formula  symmetry  case  functional  result
HfSnGeSiO8  #2  -  LDA  ΔHf -2.63 eV atom⁻¹
AlCo  P-6m2  (11-20) surface, 4.1 Å film  GGA-PBEsol  specific surface energy 2.32 J/m²
(100) trirutile CoSb2O6 surface  -  7.0 Å film  GGA-PBEsol  specific surface energy 1.27 J/m²
HfTi2GeO8  #10  neutral Ge on the Ti site (GeTi), 24-atom cell  GGA-PBE  average outward relaxation of the first-neighbor shell around the defect -0.040 Å; maximum host-atom displacement 0.071 Å
(010) PtNiCu2 surface  #8  5.3 Å film  BLYP  mean density of states in a window of roughly ±0.2 eV centred on EF 0.997 states/eV per atom; largest on-site spin moment 0.645 μB
CsTlClI  #99  -  HSE06@PBE  calculated Eg^dir 3.349 eV
GeSe  -  freestanding sheet  MS2  EA 3.32 eV
Y3InP2N2  #123  -  SevenNet-0 (machine-learned potential)  Debye temperature (elastic) 396.5 K